splitting of adsorbed W(CH<sub>3</sub>)<sub>6</sub> into adsorbed W(CH<sub>2</sub>)(CH<sub>3</sub>)<sub>5</sub> and one H adatom on the Si-terminated (112) face of tetragonal WSi<sub>2</sub> precovered with hydrogen at an areal density of 7.2 atoms/nm², 1.24 nm² cell by harmonic transition-state theory on r2SCAN+rVV10//rev-vdW-DF2 (remark: the same calculation in rev-vdW-DF2 missed its lab check on clean surfaces' barriers; only an estimate, as no saddle converged; may be too fast, as any rise to the separated fragments isn't counted) => base-10 logarithm of the forward reaction rate constant in s⁻¹ at 200 °C 4.6, base-10 logarithm of the forward reaction rate constant in s⁻¹ at 300 °C 5.9, base-10 logarithm of the forward reaction rate constant in s⁻¹ at 400 °C 6.7
HfZrO4 in Pc, Al on Hf's site next to Sc on Hf's site, polar orthorhombic phase, Hf and Zr in alternate (001) planes, charge -1, spin 1/2, about C1 symmetry by HSE (remark: this charge is never the stable one) => total spin population on the Al atoms -0.01 electrons, total spin population on the Hf atoms 0.00 electrons, total spin population on the O atoms 1.02 electrons, total spin population on the Sc atoms 0.00 electrons, total spin population on the Zr atoms -0.01 electrons
α-cristobalite SiO2(101) with 4.9 single silanols per nm², band of the Hf-N stretch of N bonded to two C and Hf (mixed with the skeletal bend at N bonded to two C and Hf; rock of CH3 bonded to N; 2 modes per cell) at the reacting site after the step Ge-O-H* + Hf(NMe2)4 → Ge-O-Hf(NMe2)3* + HNMe2 (earlier: GeCl4 binds at O-H and loses Cl as HCl, then H2O replaces the grafted group's Cl with OH, releasing HCl (three times)), 1.6 nm² cell by rev-vdW-DF2 (remark: the product may have lower forms) => average length of the bonds undergoing the stretching vibration 2.072 Å
uncharged 180° domain wall in an SnS-type monolayer of Ge2SSe (Ge and S above, Ge and Se below), started on a row with a lower metal, two walls per 6 cells by GGA-PBEsol (remark: not checked against measurements; the wall may be at a saddle, and functionals differ widely) => domain wall formation energy (< 0 when stripe domains are lower in energy) 43.23 meV/Å, maximum polar displacement between domain walls normalized to the single-domain value 0.84
clean InP(001)-(2×4), heterodimer-terminated, reaction NH3(g) → NH2* + H* (dissociative adsorption; NH2 goes to the In atom and H to the P atom) at the two atoms of one dimer (bare In and bare P), 2.77 nm² cell by r2SCAN+rVV10 => equilibrium length of the product's newly created N-In bond 2.08 Å, equilibrium length of the product's newly created H-P bond 1.42 Å
Hf<sub>0.5</sub>Zr<sub>0.5</sub>O<sub>2</sub>:(Al,Ta) in the polar Pca2₁ phase, on 6.25% and 6.25% of cation sites respectively, (001) film at -2% biaxial strain, one quasi-random Hf14Zr14Al2Ta2O64 cell, uniform polarization reversal with the polar and spacer layers swapping roles by r2SCAN+rVV10 => mean distance moved by the anions relative to the cations 0.558 Å, path-averaged dynamical charge of the anion -2.05 e
otherwise pristine GaAs(001)-(2×4)β2, reaction In(CH3)2* → InCH3* + CH3* (decomposition of an adsorbed fragment; the group's CH3 moves to a surface As atom that is bonded to its site, and its In atom bonds to a surface As atom that is two bonds from its site) at a threefold atom at the trench's edge and the dimer atom that it bears (Ga-CH3 and As-In(CH3)2), 2.55 nm² cell by RPBE//r2SCAN+rVV10 (remark: not checked against measurements; the surface rearranged as it relaxed) => best-site reaction energy to the product, among the sites sampled -0.02 eV
amorphous oxide of In and Ga in the atomic ratio 1:2, Ga atom (bonded to 4 O at 1.82 to 1.89 Å), defect-free, quenched sample 4 by LAK on r2SCAN geometries (remark: such values missed their lab check; a learned potential made the glass) => ⁷¹Ga quadrupole coupling constant (C_Q) -13.1 MHz
Ru(0001), with a quarter layer of O in hcp hollows (2×2), Si atom (bonded to C and 3 Cl) of intact adsorbed SiMeCl3, coverage 0.99 per nm² by r2SCAN+rVV10 (remark: at best metastable, as a reacted form is lower) => d(Si–C) 1.83 Å, smallest bonded Si–Cl distance 2.03 Å, length of the longest silicon–chlorine bond 2.10 Å, height above the topmost non-hydrogen atom of the adsorbate-free surface 2.8 Å
Al<sub>2</sub>O<sub>3</sub> on InGaZn<sub>4</sub>O<sub>7</sub> (both amorphous), Al atom (bonded to 4 O at 1.69 to 1.95 Å; 3.2 Å from the defect's centre; 0.3 Å into the amorphous InGaZn4O7 from the interface) at an O vacancy (charge 0; 1.0 Å into the amorphous InGaZn4O7 from the interface) in a stack by PBEsol ΔSCF on HSE06 geometries (remark: atoms' shifts narrowly missed their lab check; one small model of the interface; includes a wider rearrangement of the stack; atoms move off their sites; the frozen core made Al's shifts 12% off in test molecules; includes this model's interface dipole) => Al 2p XPS peak shift toward higher binding energy from the average position inside the amorphous Al<sub>2</sub>O<sub>3</sub> before the defect is introduced 0.21 eV, initial-state contribution to the Al 2p core-level shift relative to the mean line position inside defect-free amorphous Al<sub>2</sub>O<sub>3</sub> 0.48 eV, Al 2p final-state shift, referenced to the mean peak position in the interior of the pristine amorphous Al<sub>2</sub>O<sub>3</sub> -0.27 eV
HfO<sub>2</sub> in Pca2<sub>1</sub>, orthorhombic, substitutional lanthanum on the hafnium site by DD-RSH-CAM => off-center displacement of La (charge state +1) 0.18 Å
TiB<sub>2</sub> in P6/mmm, hexagonal, nitrogen in an interstitial position, another low site, N next to 2 B and 3 Ti, 1.61 Å from the nearest ideal B site by RPBE on rescaled r2SCAN geometries (remark: not checked against measurements) => relative energy above the r2SCAN lowest-energy site, where N has 2 B nearest neighbors and host B atoms are relaxed off their lattice sites, no ZPE 0.03 eV